Calculated properties

- tetragonal LiSi$_2$B (P4$_2$/nmc): r²SCAN+SOC undoped carriers of each sign (900 K) 3.5e+16 per cm³
- orthorhombic HgZnSe$_2$ (Pmn2$_1$): r²SCAN+SOC (remark: The undoped crystal's own electrons and holes change the coefficient by 10 μV/K or more up to 10¹⁸ per cm³ at 600 K and up to 10¹⁹ at 900 K, and the second set's often at heavier doping and lower temperature too. Those values, of which some even have their sign reversed, hang on the gap, and on giving electrons and holes the same relaxation time. r2SCAN usually makes a gap too narrow. HSE06 gives these bands a gap of 0.81 eV) undoped carriers of each sign (300 K) 3.9e+15 per cm³, undoped carriers of each sign (600 K) 3.1e+17 per cm³, undoped carriers of each sign (900 K) 1.8e+18 per cm³
- Cu2HgSnSe3S (Cm): HSE06+SOC undoped carriers of each sign (300 K) 1.3e+15 per cm³, undoped carriers of each sign (600 K) 2.2e+17 per cm³, undoped carriers of each sign (900 K) 1.7e+18 per cm³
- TeS2 (C2): r²SCAN+SOC undoped carriers of each sign (600 K) 5.7e+14 per cm³, undoped carriers of each sign (900 K) 7e+16 per cm³